DFT results

## bare AlN(10-10), etch step SOCl2(g) → Cl (on 1 Al) + SOCl (on 1 Al and 1 N) (SOCl2 breaking its S-Cl bond), 0.93 nm² cell
r²SCAN+rVV10 results
remark: not checked against measurements; no saddle was found
forward barrier from the starting geometry of the path: 0.00 eV

## Ge(100)-(2×1), with one H on each dimer atom, etch step (*Ge)2(*GeH)GeH + HBr(g) → (*Ge)2(*GeH)GeBr + H2(g) (HBr replacing H), 1.28 nm² cell
HSE06-D3(BJ)//r²SCAN+rVV10 results
remark: r2SCAN+rVV10 missed its lab check on barriers; a lower path may exist
E(TS) − E(adsorbed reactants): 1.14 eV
E(TS) − E(separated reactants): 0.85 eV
backward barrier from the surface-bound products: 1.82 eV
maximum energy increase from any state to any later state along the reaction path, counting desorption: 1.14 eV

## methylated amorphous SiO2 (a model of SiOCH), with 2.8 Si-CH3 and 1.4 OH per nm², carrying the product of O-H* + Ru(cymene)(chd) → O-Ru(cymene)(chd·H)*, reaction Ru(cymene)(chd·H)* + H2 → RuH(cymene)(chd·H)* + H* (with that H on an atom that held the fragment), 1.45 nm² cell
ωB97M-V//r²SCAN+rVV10 results
remark: not checked against measurements; a lower path may exist; one patch of a glass that a learned potential made; the slab may have a lower form
E_TS − E_IS, with the adsorbed state as initial state (IS): 1.11 eV
apparent barrier (transition state vs. separated reactants): 1.01 eV

## H-covered diamond(111), reaction CH3(g) + H* → CH4(g) (abstraction by a radical) at a surface C atom, 0.88 nm² cell
r²SCAN+rVV10 results
remark: this method missed its lab check on barriers
surface reaction barrier from the adsorbed reactant, E_act: 0.35 eV
apparent activation energy (TS relative to the separated reactants): 0.23 eV
backward barrier from the adsorbed products: 0.66 eV
energetic span δE, max(E_j − E_i) with state j after state i, desorption included: 0.35 eV

## clean (100) surface of TiN, reaction MeSH → CH3S* + H* (by C-H scission, with the H going to the surface's N; MeSH = methanethiol), 1.16 nm² cell
optB88-vdW//r²SCAN+rVV10 results
remark: r2SCAN+rVV10 missed its lab check on barriers
E_TS − E_IS, with the adsorbed state as initial state (IS): 1.32 eV
apparent barrier (transition state vs. separated reactants): 0.53 eV

## otherwise clean silicon (001)-(2×1) surface, reaction H* + H* → H2(g) (recombinative desorption) at neighbouring atoms of two dimers in one row (Si-H and C-H), 2.36 nm² cell
HSE06-D3(BJ)//r²SCAN+rVV10 results
remark: r2SCAN+rVV10 missed its lab check on barriers; a state with two lone dangling bonds may have a lower, spin-polarized form
activation energy E_a: 2.86 eV
backward barrier from the adsorbed products: 0.92 eV

## amorphous Ta2O5 with 4.7 OH per 100 Å² of surface, reaction Ru(dmbd)(CO)3 → Ru(dmbd)(CO)2* + CO (Ru(dmbd)(CO)3 = tricarbonyl(2,3-dimethylbutadiene)ruthenium), 1.27 nm² cell
HSE06-D3(BJ)//r²SCAN+rVV10 results
remark: r2SCAN+rVV10 missed its lab check on barriers; one patch of a glass that a learned potential made; other bonds change too; the slab has a lower form
E_TS − E_IS, with the adsorbed state as initial state (IS): 1.89 eV
apparent barrier (transition state vs. separated reactants): 0.55 eV

## clean Mo(110) surface, reaction C6H13* + H2 → C6H14 + H* at a full inhibitor layer of hexanethiol (bound by HexSH → C6H13* + S* + ½ H2; 2.6 per nm²), 1.54 nm² cell
RPBE//r²SCAN+rVV10 results
remark: r2SCAN+rVV10 missed its lab check on layers' densities and losses
E_TS − E_IS, with the adsorbed state as initial state (IS): 0.50 eV
apparent barrier (transition state vs. separated reactants): 0.43 eV
largest step barrier relative to a minimum on the path: 0.75 eV
reaction energy with the products still adsorbed, referenced to the separated reactants: -1.11 eV
reaction energy between isolated reactants and isolated products: -1.65 eV
by-product desorption energy: -0.54 eV

## OH-covered wurtzite ZnO(0001) with 5.6 bridging OH groups per nm², reaction OH* + EtSH → SEt* + H2O (surface group's replacement), 1.08 nm² cell
ωB97M-V//r²SCAN+rVV10 results
remark: not checked against measurements; a higher saddle may lie on the way; the polar slab has an unscreened field; the product isn't quite the equation's; the saddle covers only a later part of the step
forward barrier from the beginning of the reaction path: 0.15 eV
apparent activation energy (TS relative to the separated reactants): -1.61 eV
backward barrier from the adsorbed products: 0.03 eV
energetic span δE, max(E_j − E_i) with state j after state i, desorption included: 1.10 eV

## clean W(110) surface, reaction butanal → C4H7O* + H* (by C-H scission), 1.13 nm² cell
RPBE//r²SCAN+rVV10 results
remark: r2SCAN+rVV10 missed its lab check on barriers
E_TS − E_IS, with the adsorbed state as initial state (IS): 0.49 eV
apparent barrier (transition state vs. separated reactants): -0.57 eV

## adsorbate-free GaN(10-10), etch step *Ga + *NH2 + HF(g) → *Ga-F + NH3(g) (HF turning NH2 into NH3; once the site has reacted with 2 HF), 0.99 nm² cell
HSE06-D3(BJ)//r²SCAN+rVV10 results
remark: not checked against measurements
E(TS) − E(adsorbed reactants): 1.86 eV
E(TS) − E(separated reactants): 0.99 eV
backward barrier from the surface-bound products: 0.95 eV

## otherwise clean Si(001)-2×1, with one P atom just under the site, reaction BH2* → BH* + H* (decomposition of an adsorbed fragment; the group's H moves to a surface Si atom that is three or more bonds from its site, and its B atom bonds to a surface Si atom that is two bonds from its site) at the two atoms of one dimer (Si-BH2 and Si-H), 2.36 nm² cell
r²SCAN+rVV10 results
remark: this method missed its lab check on barriers; its electronic state is in doubt; the surface rearranged as it relaxed
activation energy E_a: 1.24 eV
reverse barrier: 1.10 eV

## otherwise H-covered Si(001)-2×1, with its top layer of Ge, reaction Cl* + H* → HCl(g) (recombinative desorption) at the two atoms of one dimer (Ge-Cl and Ge-H), 2.36 nm² cell
HSE06-D3(BJ)//r²SCAN+rVV10 results
remark: r2SCAN+rVV10 missed its lab check on barriers; no saddle was found
activation energy E_a: 2.18 eV

## amorphous TiO2 with 4.1 OH per nm², reaction O-H* + RuCp2 → O-Ru(C5H5)* + CpH (RuCp2 = bis(cyclopentadienyl)ruthenium), 1.46 nm² cell
r²SCAN+rVV10 results
remark: this method missed its lab check on barriers; one patch of a glass that a learned potential made
E_TS − E_IS, with the adsorbed state as initial state (IS): 1.57 eV
apparent barrier (transition state vs. separated reactants): 0.51 eV

## amorphous Si3N4 surface with 4.3 NH2 nm⁻² and 4.3 NH nm⁻², reaction N-H* + TiBr4 → N-TiBr3* + HBr, 1.16 nm² cell
HSE06-D3(BJ)//r²SCAN+rVV10 results
remark: r2SCAN+rVV10 missed its lab check on barriers; includes a surface proton's move; its edge-sharing tetrahedra may be unusually reactive; one patch of a glass that a learned potential made; the saddle may be that of another motion; the slab has a lower form
E_TS − E_IS, with the adsorbed state as initial state (IS): 1.44 eV

## otherwise H-passivated Si(111) surface, reaction Ge2H6(g) → Ge2H5* + H* (dissociative adsorption) at two neighbouring top atoms (bare Si and bare Si), 1.15 nm² cell
r²SCAN+rVV10 results
remark: this method missed its lab check on barriers
surface reaction barrier from the adsorbed reactant, E_act: 0.10 eV
apparent activation energy (TS relative to the separated reactants): -0.27 eV
reverse barrier: 2.48 eV